{"compound": "layered hexagonal (held flat) AlN with Zn on 16.7% of the cation sites and Zr on 16.7% of the cation sites", "system": "clamped to the wurtzite phase's (0001) plane at +2% biaxial strain, one quasi-random Al32Zn8Zr8N48 cell", "method": "r²SCAN+rVV10", "volume per cation site [Å³]": 21.14, "c/a ratio": 1.377, "mean in-plane stress (positive if tensile) [GPa]": -13.0}
{"compound": "COOH(ads) → CO(ads) + OH(ads) on NiAl(100) with Al termination", "method": "rev-vdW-DF2", "C-O distance in the transition state (breaking bond) [Å]": 1.81, "magnitude of the transition state's imaginary frequency (rigid slab) [cm-1]": 161, "net Bader charge on the adsorbate in the transition state [e]": -1.64, "zero-point correction to the forward barrier [eV]": -0.10}